{"formula": "substrate-free Hf0.5Zr0.5O2 film with a thickness of 6 cation layers, cut parallel to the (111) plane of the polar Pca21 crystal", "case": "polar axis c, Hf and Zr in alternate planes, 1×2 cell, with 2 × (OH⁻ added on the positive face and H⁺ added on the negative face), doped with 2 Y for Hf and 1 O vacancy per 91 Å² cell, dopants in the outermost cation layer at the polarization's positive face", "xc": "PBEsol on r2SCAN+rVV10 geometries", "remark": "not checked against measurements; includes a lasting rearrangement of the host", "solution energy (taking up bixbyite Y2O3 and giving off monoclinic HfO2) [eV per Y]": -1.035}